{"formula": "4H-SiC", "case": "copper-for-silicon substitution (CuSi), 4H polytype, silicon h site, -2 charge state with 1 unpaired spin, defect density 1e20 cm⁻³, without electron-phonon scattering", "xc": "HSE06 (partly with r2SCAN force constants) + T-matrix and Boltzmann transport", "remark": "the same calculation in r2SCAN missed its lab check on dopants that give free carriers; the defect's scattering is probably a little low; leaves out scattering by the defect's spin or reorientation; rough, as its electronic state depends on the k-points", "mean phonon-defect scattering rate from the force-constant change alone (2 THz) [ns⁻¹]": 0.89, "mean phonon-defect scattering rate from the force-constant change alone (3 THz) [ns⁻¹]": 5.2, "mean phonon-defect scattering rate from the force-constant change alone (4 THz) [ns⁻¹]": 21, "mean phonon-defect scattering rate from the force-constant change alone (6 THz) [ns⁻¹]": 160, "mean phonon-defect scattering rate from the force-constant change alone (8 THz) [ns⁻¹]": 180, "mean phonon-defect scattering rate from the force-constant change alone (12 THz) [ns⁻¹]": 110}